Calculated properties

At the GGA-PBEsol level, anti-site disordering in zirconium disilicide (Cmcm, No. 63) (degree of long-range order η = 0.76, 1 for perfect order, 0 for a random alloy) (remark: the lattice partly rebuilt itself on relaxing) shows a closest Zr···Zr contact of 2.71 Å, a minimum Zr–Si nearest-neighbor distance of 2.51 Å and a closest Si···Si contact of 2.29 Å.